## HfMoO8Ti2 (C222)
PBEsol results
density ρ: 5.612 g/cm^3
avg. NN distance r_NN: 1.974 Å
unit cell dimension a: 5.491 Å
length of lattice vector b: 9.785 Å
unit-cell parameter c: 5.487 Å
average Mo-site bond length (6 nearest neighbors): 1.981 Å

## ZrTaW2Mo4 (R-3m)
PBEsol results
density ρ: 13.12 g/cm^3
avg. NN distance r_NN: 2.729 Å
unit cell dimension a: 4.506 Å
unit-cell parameter c: 22.11 Å
average Zr-site bond length (8 nearest neighbors): 2.775 Å

## Au2Cu2InBi (I4mm)
r2SCAN results
density ρ: 12.31 g/cm^3
avg. NN distance r_NN: 2.699 Å
unit cell dimension a: 4.181 Å
unit-cell parameter c: 13.04 Å
average Bi-site bond length (9 nearest neighbors): 2.960 Å

## ordered SnS0.125Se0.875 (Cm)
rev-vdW-DF2 results
density ρ: 5.912 g/cm^3
avg. NN distance r_NN: 2.753 Å
unit cell dimension a: 8.904 Å
length of lattice vector b: 8.352 Å
unit-cell parameter c: 11.59 Å
interaxial angle β in the conventional cell: 90.04 degrees

## Pb2STe (R3m)
PBEsol results
density ρ: 6.299 g/cm^3
avg. NN distance r_NN: 2.881 Å
unit cell dimension a: 4.249 Å
unit-cell parameter c: 29.03 Å
average Pb-site bond length (4 nearest neighbors): 2.996 Å

## cubic perovskite AlLaO3, biaxially strained by +1% in the (001) plane
PBE results
density ρ: 6.330 g/cm^3
avg. NN distance r_NN: 2.067 Å
distance from aluminum to the closest atom in its first coordination shell: 1.892 Å
distance from aluminum to the furthest atom in its first coordination sphere: 1.925 Å
strain component in the direction normal to (001): -0.729 %
experiment: unstrained AlLaO3 (pseudocubic perovskite, R-3c): density 6.51 g/cm³ (single crystal, 298 K)

## WCrO6 (P4/mmm)
PBE results
density ρ: 5.251 g/cm^3
avg. NN distance r_NN: 1.851 Å
unit cell dimension a: 3.757 Å
unit-cell parameter c: 7.434 Å
average Cr-site bond length (6 nearest neighbors): 1.854 Å

## AlAs6B5 (Amm2)
PBE+D3(BJ) results
density ρ: 3.946 g/cm^3
avg. NN distance r_NN: 1.983 Å
unit cell dimension a: 7.032 Å
length of lattice vector b: 3.458 Å
unit-cell parameter c: 18.36 Å
average As-site bond length (first coordination sphere): 1.981 Å

## LaO4ScZn (I4mm)
PBEsol results
density ρ: 5.953 g/cm^3
avg. NN distance r_NN: 1.973 Å
unit cell dimension a: 3.844 Å
unit-cell parameter c: 11.83 Å
average Zn-site bond length (5 nearest neighbors): 1.938 Å

## AsNa (P4/mmm)
PBEsol results
density ρ: 4.139 g/cm^3
avg. NN distance r_NN: 2.950 Å
unit cell dimension a: 2.950 Å
unit-cell parameter c: 4.515 Å
average As-site bond length (12 nearest neighbors): 3.032 Å

## Li2O6SbTa (R3)
PBEsol results
density ρ: 6.560 g/cm^3
avg. NN distance r_NN: 1.968 Å
unit cell dimension a: 5.141 Å
unit-cell parameter c: 13.69 Å
average Sb-site bond length (6 nearest neighbors): 1.989 Å

## Co2RuPdSi8 (Pmm2)
PBE results
density ρ: 5.356 g/cm^3
avg. NN distance r_NN: 2.341 Å
unit cell dimension a: 3.834 Å
length of lattice vector b: 5.647 Å
unit-cell parameter c: 7.877 Å
average Pd-site bond length (8 nearest neighbors): 2.501 Å

## Cd3Mg4O7 (Imm2)
r2SCAN results
density ρ: 4.767 g/cm^3
avg. NN distance r_NN: 2.019 Å
unit cell dimension a: 3.342 Å
length of lattice vector b: 23.59 Å
unit-cell parameter c: 4.830 Å
average Mg-site bond length (4 nearest neighbors): 1.978 Å

## ordered In0.5Ga0.5P (Pmn21)
LDA results
density ρ: 4.651 g/cm^3
avg. NN distance r_NN: 2.377 Å
unit cell dimension a: 3.944 Å
length of lattice vector b: 6.879 Å
unit-cell parameter c: 6.488 Å
average P-site bond length (4 nearest neighbors): 2.430 Å

## HfO8Ta3 (Pmmm)
PBEsol results
density ρ: 9.881 g/cm^3
avg. NN distance r_NN: 2.021 Å
unit cell dimension a: 2.974 Å
length of lattice vector b: 6.895 Å
unit-cell parameter c: 6.962 Å
average Ta-site bond length (6 nearest neighbors): 2.049 Å

## V2AuGa (P4/mmm)
PBEsol results
remark: doubtful
density ρ: 10.65 g/cm^3
avg. NN distance r_NN: 2.680 Å
unit cell dimension a: 2.680 Å
unit-cell parameter c: 8.002 Å
average V-site bond length (13 nearest neighbors): 2.812 Å